* amorphous InGaZnO4 generated with a cooling rate of 3 K/ps, O atom (bonded to 1 Ga and 3 Zn; 3.39 Å from the defect) at interstitial H (charge -1; as H on metal; nearest metals Zn at 1.6 Å, Zn at 1.7 Å, Ga at 2.7 Å, In at 2.9 Å and In at 3.3 Å): LAK on r2SCAN geometries (remark: such values missed their lab check; a learned potential made the glass; usually not the lowest form at this charge) ¹⁷O quadrupole coupling C_Q (eQV_zz/h) -2.33 MHz